Simulation summary

formula  symmetry  case  method  result
Li5SrMgBi2Sb  R3m  -  r2SCAN+rVV10  shear modulus 24 GPa; Young's modulus 57 GPa
Ba6Lu2Te3O18  R-3m, no. 166  temperature: 300  Boltzmann equation in PET-MAD, on a structure that the potential relaxed and DFT didn't  share of the lattice thermal conductivity that is tunnelling between modes at 300 K by the Boltzmann equation in a learned potential 11.20 %; share of the heat-carrying phonons' scattering that is by four-phonon collisions at 300 K by the Boltzmann equation in a learned potential 6.5 %; free path beyond which half of the heat is carried at 300 K by the Boltzmann equation in a learned potential 19.7 nm; lattice thermal conductivity along a at 300 K by the Boltzmann equation in a learned potential 2.68 W/(m K); lattice thermal conductivity along b at 300 K by the Boltzmann equation in a learned potential 2.68 W/(m K); lattice thermal conductivity along c at 300 K by the Boltzmann equation in a learned potential 2.21 W/(m K)